Computed values

rhombohedral perovskite AlLaO₃, (Mg_Al + Si_Al) complex, ground-state structure at each charge state q by DD-r2SCAN (remark: rough, as the host's stress is far from linear; not checked against measurements) → relaxation volume (charge +2, Fermi level at the valence band top) 4.2 Å³, relaxation volume (charge +2, Fermi level at the conduction band bottom) 1.6 Å³
monoclinic HfO₂ (space group P2₁/c, no. 14), (Ca_Hf + v_O) complex, ground-state structure at each charge state q by HSE06 hybrid DFT (remark: not checked against measurements) → relaxation volume (charge -1, Fermi level at the valence band top) 5.4 Å³, relaxation volume (charge -1, Fermi level at the conduction band bottom) 5.4 Å³
quartz (SiO₂) (space group P3₂21, no. 154), (C_Si + N_O) complex, ground-state structure at each charge state q by HSE06 hybrid DFT (remark: not checked against measurements) → relaxation volume (charge 0) -32.5 Å³
AlN, (Zn_Al + Zr_Al) complex, ground-state structure at each charge state q by r2SCAN meta-GGA (remark: not checked against measurements) → relaxation volume (charge -1, Fermi level at the valence band top) 13.2 Å³, relaxation volume (charge -1, Fermi level at the conduction band bottom) 6.4 Å³, slope of the formation energy with tensile biaxial strain in the (001) plane (charge -1, Fermi level at the valence band top) -466 meV/%, slope of the formation energy with tensile strain under uniaxial stress along [100] (charge -1, Fermi level at the valence band top, minimum over orientations) -172 meV/%, slope of the formation energy with tensile strain under uniaxial stress along [100] (charge -1, Fermi level at the valence band top, maximum over orientations) -156 meV/%
4H-SiC, defect pair of a vanadium substitutional on Si and a missing C atom, ground-state structure at each charge state q by r2SCAN meta-GGA (remark: not checked against measurements) → relaxation volume (charge +1, Fermi level at the valence band top) -0.1 Å³, relaxation volume (charge +1, Fermi level at the conduction band bottom) 0.3 Å³, slope of the formation energy with tensile biaxial strain in the (001) plane (charge +1, Fermi level at the valence band top) -71 meV/%, slope of the formation energy with tensile strain under uniaxial stress along [100] (charge +1, Fermi level at the valence band top) -28 meV/%
alpha-Al₂O₃ (space group R3̄c, no. 167), (C_O + Ge_Al) complex, ground-state structure at each charge state q by HSE06 hybrid DFT (remark: not checked against measurements) → relaxation volume (charge 0) 6.9 Å³
Si, (Al_Si + S_Si) complex, ground-state structure at each charge state q by HSE06 hybrid DFT → relaxation volume (charge +1, Fermi level at the valence band top) 3.6 Å³, relaxation volume (charge +1, Fermi level at the conduction band bottom) 0.7 Å³, slope of the formation energy with tensile biaxial strain in the (001) plane (charge +1, Fermi level at the valence band top) -28 meV/%, slope of the formation energy with tensile strain under uniaxial stress along [110] (charge +1, Fermi level at the valence band top, minimum over orientations) -16 meV/%, slope of the formation energy with tensile strain under uniaxial stress along [110] (charge +1, Fermi level at the valence band top, maximum over orientations) -10 meV/%
HfSiO4 (space group I41/amd), interstitial Pd, in the lowest form on its migration path by r2SCAN meta-GGA (remark: not checked against measurements) → relaxation volume (charge +2, Fermi level at the valence band top) 11.5 Å³, relaxation volume (charge +2, Fermi level at the conduction band bottom) 19.4 Å³
GaN, (Si_Ga + v_Ga) complex, ground-state structure at each charge state q by DD-r2SCAN (remark: not checked against measurements) → relaxation volume (charge -1, Fermi level at the valence band top) -2.7 Å³, relaxation volume (charge -1, Fermi level at the conduction band bottom) -8.7 Å³, slope of the formation energy with tensile biaxial strain in the (001) plane (charge -1, Fermi level at the valence band top) 65 meV/%, slope of the formation energy with tensile strain under uniaxial stress along [100] (charge -1, Fermi level at the valence band top, minimum over orientations) -3 meV/%, slope of the formation energy with tensile strain under uniaxial stress along [100] (charge -1, Fermi level at the valence band top, maximum over orientations) 50 meV/%
AlAs, (Be_Al + Si_Al) complex, ground-state structure at each charge state q by HSE06 hybrid DFT (remark: not checked against measurements) → relaxation volume (charge 0) -16.2 Å³, slope of the formation energy with tensile biaxial strain in the (001) plane (charge 0, minimum over orientations) 79 meV/%, slope of the formation energy with tensile biaxial strain in the (001) plane (charge 0, maximum over orientations) 82 meV/%, slope of the formation energy with tensile strain under uniaxial stress along [110] (charge 0, minimum over orientations) 39 meV/%, slope of the formation energy with tensile strain under uniaxial stress along [110] (charge 0, maximum over orientations) 40 meV/%
Ge, (As_Ge + As_Ge) complex, ground-state structure at each charge state q by HSE06 hybrid DFT → relaxation volume (charge 0) 5.3 Å³, slope of the formation energy with tensile biaxial strain in the (001) plane (charge 0) -31 meV/%, slope of the formation energy with tensile strain under uniaxial stress along [110] (charge 0, minimum over orientations) -39 meV/%, slope of the formation energy with tensile strain under uniaxial stress along [110] (charge 0, maximum over orientations) 9 meV/%
zinc-blende GaAs (space group F-43m), interstitial Ca, in the lowest form on its migration path by DFT (PBEsol) (remark: the same calculation in r2SCAN missed its lab check) → relaxation volume (charge +2, Fermi level at the valence band top) 27.9 Å³, relaxation volume (charge +2, Fermi level at the conduction band bottom) 62.2 Å³
β-Ga2O3 (space group C2/m), Be on Ga's site next to Zn on Ga's site, in its lowest form at each charge by DD-r2SCAN (remark: not checked against measurements) → relaxation volume (charge 0) 0.7 Å³, slope of the formation energy with tensile biaxial strain in the (001) plane (charge 0) -39 meV/%, slope of the formation energy with tensile strain under uniaxial stress along [100] (charge 0) -22 meV/%
ZnO, Ptᵢ, in the lowest-energy configuration along its migration path by DFT (PBEsol) (remark: a rival form or path lies close; not checked against measurements) → relaxation volume (charge +1, Fermi level at the valence band top) 21.6 Å³, relaxation volume (charge +1, Fermi level at the conduction band bottom) 23.2 Å³
fluorite CaF₂, Snᵢ, in the lowest-energy configuration along its migration path by DFT (PBEsol) (remark: depends on the cell's size; a rival form or path lies close; not checked against measurements) → relaxation volume (charge 0) 33.1 Å³
C-type Y₂O₃, (Ge_Y + Hf_Y) complex, ground-state structure at each charge state q by HSE06 hybrid DFT (remark: not checked against measurements) → relaxation volume (charge -1, Fermi level at the valence band top) 0.9 Å³, relaxation volume (charge -1, Fermi level at the conduction band bottom) -3.7 Å³